First-principles data

| Compound | Symmetry | Case | Method | Remark | Result |
|---|---|---|---|---|---|
| PtAl₂ (platinum dialuminide) | Fm-3m | CaF2-type, (110) biaxial tension, equal in-plane strains, zero out-of-plane normal stress | r2SCAN | past the first instability in r2SCAN | length of the most stretched Al–Al bond at 4% biaxial strain 3.255 Å; length of the most stretched Al–Al bond at 4.5% biaxial strain 3.299 Å; length of the most stretched Al–Al bond at 5% biaxial strain 3.346 Å; length of the most stretched Al–Al bond at 5.5% biaxial strain 3.394 Å; length of the most stretched Al–Al bond at 6% biaxial strain 3.452 Å |
| Al₃Sc (scandium trialuminide) | Pm-3m | L1_2 structure, equibiaxial tension in the (110) plane with equal in-plane strains, free along the normal | r2SCAN | - | length of the most stretched Al–Al bond at 10% biaxial strain 3.176 Å; length of the most stretched Al–Al bond at 12% biaxial strain 3.233 Å |